## triclinic SnZnCu2SeS3 (P1, #1), 300 K
r2SCAN results
ω at 50% κ_ph accumulation (100 nm grains): 48 cm^-1
ω at 90% κ_ph accumulation (100 nm grains): 90 cm^-1

## BaTaSbO6 (P-31c), at 300 K
r2SCAN results
frequency at which the normalised accumulated lattice thermal conductivity reaches 50%: 56 cm^-1
frequency at which the normalised accumulated lattice thermal conductivity reaches 90%: 202 cm^-1